Calculations on CuMn2(PO4)3 (space group P-1) with r2SCAN+U and PBEsol+U yield an ωLO,max of 1246 1/cm.
Calculations on MgGa2SiN4 (space group I-42m) with r²SCAN yield an ωLO,max of 923 1/cm.
With r²SCAN, we obtain for CaH2P4O12 (space group P21/c) an ωLO,max of 2891 1/cm.
Calculations on Cu2In2SiS6 (space group Cc) with r²SCAN yield an ωLO,max of 587 1/cm.
With r²SCAN, we obtain for Be4TeO7 (space group F-43m) an ωLO,max of 1022 1/cm.
Calculations on Li6WN4 (space group P42/nmc) with r²SCAN yield an ωLO,max of 897 1/cm.
With r2SCAN+rVV10 and HSE06, we obtain for CuBr2 (space group C2/m) an ωLO,max of 249 1/cm.
Calculations on HfOS (space group P213) with r²SCAN yield an ωLO,max of 633 1/cm.
Calculations on AgZn2AlTe4 (space group I-42m) with r2SCAN and r2SCAN+rVV10 yield an ωLO,max of 330 1/cm.
Calculations on Lu2Zr2O7 (space group C2/m) with r²SCAN yield an ωLO,max of 936 1/cm.
With r²SCAN, we obtain for Dy3SbO3 (space group C2/m) an ωLO,max of 585 1/cm.
With r2SCAN and r2SCAN+rVV10, we obtain for Ba2GaSbO (space group P2_1/m) an ωLO,max of 517 1/cm.
With r²SCAN, we obtain for CuAuSe2S2 (space group P21/m) an ωLO,max of 339 1/cm.
Calculations on MgZnSe2 (space group Pmn2_1) with r2SCAN and r2SCAN+rVV10 yield an ωLO,max of 338 1/cm.
Calculations on α-CsCl (space group Pm-3m) with r2SCAN and r2SCAN+rVV10 yield an ωLO,max of 166 1/cm. In the lab, it shows a zone-centre LO phonon of 160 cm⁻¹ (CsCl type).
With r2SCAN and r2SCAN+rVV10, we obtain for ZnIn2Te4 (space group I-42m) an ωLO,max of 196 1/cm.
Calculations on MnGa4O8 (space group C2/m) with r2SCAN+U and HSE06 yield an ωLO,max of 807 1/cm.
With r²SCAN, we obtain for Cu2CdSiS4 (space group Pmn21) an ωLO,max of 537 1/cm.
With r²SCAN, we obtain for TbBi2O4Cl (space group P4/mmm) an ωLO,max of 547 1/cm.
Calculations on La3RhO6 (space group R-3) with r²SCAN yield an ωLO,max of 576 1/cm.
Calculations on La2MnTiO6 (space group P21/c) with r2SCAN+U and HSE06 yield an ωLO,max of 666 1/cm.
With r2SCAN+U and HSE06, we obtain for CrNb3(PO4)6 (space group R3) an ωLO,max of 1298 1/cm.
Calculations on HgZnSe2 (space group Pmn2_1) with r2SCAN and r2SCAN+rVV10 yield an ωLO,max of 229 1/cm.
Calculations on Cs3(NH3)4F3 (space group I-43d) with r²SCAN yield an ωLO,max of 3404 1/cm.
With r²SCAN, we obtain for K3Ho(PO4)2 (space group P2_1/m) an ωLO,max of 1133 1/cm.
Calculations on Cs3AuO (space group P6_3/mmc) with r2SCAN and r2SCAN+rVV10 yield an ωLO,max of 314 1/cm.
With r²SCAN, we obtain for GaPO2S2 (space group C2) an ωLO,max of 1091 1/cm.
Calculations on Sr2Co(SeO3)2Cl2 (space group P2_1/c) with r2SCAN+U and HSE06 yield an ωLO,max of 855 1/cm.
With r²SCAN, we obtain for TlScS2 (space group P6_3/mmc) an ωLO,max of 367 1/cm.
Calculations on Ba2CaReO6 (space group P-1) with PBEsol+U yield an ωLO,max of 651 1/cm.
With r²SCAN, we obtain for Al(SO4)F (space group C2/c) an ωLO,max of 1305 1/cm.
With r2SCAN+U and HSE06, we obtain for Mg2Mn(PO4)2 (space group P21/c) an ωLO,max of 1189 1/cm.